C vacancy near the interface of nitrided SiO2 on the polar faces of 4H-SiC, 3.8 Å into the 4H-SiC from interface 1, the Si face, (0001), of 4H-SiC against nitrided SiO2, at a site bonded to 4 Si by HISS (remark: one site in one model; the same calculation in HSE06 missed its lab check) => +2/+1 trap level above the valence band edge of 4H-SiC 1.80 eV, +1/0 trap level above the valence band edge of 4H-SiC 1.95 eV, 0/-2 trap level above the valence band edge of 4H-SiC 2.98 eV